First-principles data

[DFT-PBEsol] AlB2-type VB2 in P6/mmm, (11-20) surface, 9.0 Å film (remark: doubtful: it includes the strain energy of another functional's geometry): specific surface energy = 3.51 J m-2
[DFT-PBE] InGaO3 in R-3, (0001) surface, 4.8 Å film: specific surface energy = 1.09 J m-2
[DFT-PBE] CaAg(1 0 0) slab in Cmcm, orthorhombic, film 6.2 angstroms in thickness: specific surface energy = 0.67 J m-2
[PET-OMat-S (machine-learned potential)] In3AsSb2 in Imm2, (100) surface, 6.9 Å film: specific surface energy = 0.39 J m-2
[DFT-PBEsol] ScInN2 in C2/m, (010) surface, 6.5 Å film: specific surface energy = 2.11 J m-2
[DFT-PBEsol] MoGaAs(1 0 0) slab in I4mm, tetragonal, film 8.2 angstroms in thickness: specific surface energy = 2.06 J m-2
[DFT-PBEsol] anti-CdCl2-type Cs2O(11-20) slab, film 10.3 angstroms in thickness: specific surface energy = 0.21 J m-2
[PBEsol+D3] alpha-Ga2O3(0001) slab, film 4.5 angstroms in thickness (remark: doubtful: it includes the strain energy of another functional's geometry): specific surface energy = 1.76 J m-2
[BLYP] Ru2Al3 in I4/mmm, (001) surface, 7.1 Å film: specific surface energy = 0.91 J m-2
[DFT-PBE] Ga2SbBi(11-20) slab in R3m, rhombohedral, film 6.7 angstroms in thickness: specific surface energy = 0.38 J m-2
[DFT (LDA)] MgZn2Te3(1 0 0) slab in Imm2, orthorhombic, film 4.4 angstroms in thickness (remark: doubtful: it includes the strain energy of another functional's geometry): specific surface energy = 0.35 J m-2
[DFT-PBEsol] SiO2(1 1 0) slab in I-4, tetragonal, film 18.8 angstroms in thickness (remark: doubtful: it includes the strain energy of another functional's geometry): specific surface energy = 1.68 J m-2 [observed: SiO2 (amorphous): mean surface energy 0.26 J/m² (296 K, total surface energy (enthalpy), heat of solution)]
[DFT-PBE] WC-type MoC(11-20) slab, film 5.8 angstroms in thickness (remark: doubtful: it includes the strain energy of another functional's geometry): specific surface energy = 3.52 J m-2
[RPBE] NbMo(1 1 0) slab in Pm-3m, cubic, film 11.4 angstroms in thickness (remark: doubtful: it includes the strain energy of another functional's geometry): specific surface energy = 2.51 J m-2
[DFT-PBEsol] Ta2O5 in Pmmn, (010) surface, 13.1 Å film (remark: doubtful: it includes the strain energy of another functional's geometry): specific surface energy = 0.85 J m-2
[PET-MAD-S 1.6 (machine-learned potential)] TaVRu2 in P4/mmm, (110) surface, 8.3 Å film: specific surface energy = 2.84 J m-2